## low-density non-crystalline InGaZnO4 (mass density 5.24 g/cm³), Ga atom (neighbours O at 1.84, 1.87, 1.88 and 1.94 Å; nearest metal Zn at 3.05 Å; 3.89 Å from the defect) at an O vacancy (charge +1; the missing O was bonded to 2 Ga and 1 Zn; nearest metals Ga at 1.8 Å, Ga at 1.8 Å, Zn at 2.1 Å, Zn at 2.9 Å and Zn at 3.6 Å)
LAK on r²SCAN geometries results
remark: a learned potential made the glass; the structure isn't a minimum in HSE06; this form is never the stable one in HSE06
net s spin on the atom (in its PAW sphere): 0.004 electrons
net p spin on the atom (in its PAW sphere): 0.004 electrons
net d spin on the atom (in its PAW sphere): 0.001 electrons

## amorphous In-Ga-Zn oxide (In:Ga:Zn = 4:1:1), In atom (neighbours O at 2.09, 2.09, 2.11, 2.24, 2.30 and 2.51 Å; nearest metal Zn at 3.23 Å; 2.45 Å from the defect) at interstitial H (charge 0; as H on metal; nearest metals Zn at 1.7 Å, In at 2.5 Å, In at 2.7 Å, Zn at 2.9 Å and In at 3.1 Å)
HSE06 on r²SCAN geometries results
remark: a learned potential made the glass; the structure isn't a minimum in HSE06; this form is never the stable one in HSE06
net s spin on the atom (in its PAW sphere): -0.004 electrons
net p spin on the atom (in its PAW sphere): -0.004 electrons
net d spin on the atom (in its PAW sphere): 0.001 electrons